Simulation summary

CdSe (Pm-3n, No. 223) was studied in r2SCAN+rVV10, where its formation energy equals -0.59 eV per atom. As measured, CdSe (P63mc) has a formation enthalpy of -145.62 kJ/mol, or -0.7546 eV/atom.
Nd2NF3 (C2/m, No. 12) was studied in r2SCAN, where its formation energy equals -3.53 eV per atom.
NpHI6 (C2/m, No. 12) was studied in r2SCAN+rVV10, where its formation energy equals -0.61 eV per atom.
Tl2MnBr5 (P4/mmm) was studied in r2SCAN+U+rVV10, where its formation energy equals -0.90 eV per atom.
C5H12N8O8 (I-4, No. 82) was studied in r2SCAN+rVV10, where its formation energy equals -0.19 eV per atom.
PdAg (Pmmn) was studied in r2SCAN, where its formation energy equals -0.06 eV per atom.
Nb4WMn5 (P4/mmm, No. 123) was studied in r2SCAN, where its formation energy equals 0.07 eV per atom.
Within r2SCAN+rVV10, HgC2NH8Br3 (P21/m, No. 11) is found to have a formation energy of -0.40 eV per atom.
Sc2SeI2 (R-3m, No. 166) was studied in r2SCAN+rVV10, where its formation energy equals -1.57 eV per atom.
Within r2SCAN, Ca3Ni8In4 (P63mc, No. 186) is found to have a formation energy of -0.27 eV per atom.
Within r2SCAN, Ba3Cu11 (Immm, No. 71) is found to have a formation energy of 0.02 eV per atom.
Within r2SCAN, TaMnRuGe (F-43m, No. 216) is found to have a formation energy of -0.28 eV per atom.
Within r2SCAN, YPt2Cu3 (P6/mmm) is found to have a formation energy of -0.59 eV per atom.
Within r2SCAN+U+rVV10, TlHgMn2Cl8 (P-1, No. 2) is found to have a formation energy of -1.14 eV per atom.
Within r2SCAN, Nd4Ge3S12 (R3c, No. 161) is found to have a formation energy of -1.47 eV per atom.
La2Pt3Zn4Ga (P-4m2, No. 115) was studied in r2SCAN, where its formation energy equals -0.80 eV per atom.
Within r2SCAN+rVV10, Ba2S (P42/mnm, No. 136) is found to have a formation energy of -1.51 eV per atom.
C36H30N4 (P-1, No. 2) was studied in r2SCAN+rVV10, where its formation energy equals 0.03 eV per atom.
Within r2SCAN+rVV10, CsNaO (P4/nmm, No. 129) is found to have a formation energy of -1.29 eV per atom.
Within r2SCAN+rVV10, C20H18N4O15P2V4 (P-1) is found to have a formation energy of -0.85 eV per atom.
Within r2SCAN, HfOsSi (P-62m, No. 189) is found to have a formation energy of -0.89 eV per atom.
LaPdGa11 (C2/m) was studied in r2SCAN, where its formation energy equals -0.21 eV per atom.
Within r2SCAN, CeIrSb (Pnma, No. 62) is found to have a formation energy of -0.99 eV per atom.
Within r2SCAN, La2Pt4CuGa3 (P-4m2, No. 115) is found to have a formation energy of -0.98 eV per atom.
Within r2SCAN+rVV10, K3Na3MgBr8 (R-3m, No. 166) is found to have a formation energy of -1.84 eV per atom.
Within r2SCAN, Rb2GeF4 (Cmcm) is found to have a formation energy of -2.68 eV per atom.
Within r2SCAN, Sr2FeCuSn4 (Amm2, No. 38) is found to have a formation energy of -0.36 eV per atom.
Nb2Pd9Zn (P4/mmm) was studied in r2SCAN, where its formation energy equals -0.43 eV per atom.
Within r2SCAN, BaIn6Sn2 (P4/mmm, No. 123) is found to have a formation energy of -0.20 eV per atom.
Within r2SCAN, Y3RhGa3 (C2/m, No. 12) is found to have a formation energy of -0.82 eV per atom.
Y5Au2Si2 (Cmce, No. 64) was studied in r2SCAN, where its formation energy equals -0.84 eV per atom.
Cr7TiO12 (P1, No. 1) was studied in r2SCAN+U, where its formation energy equals -2.46 eV per atom.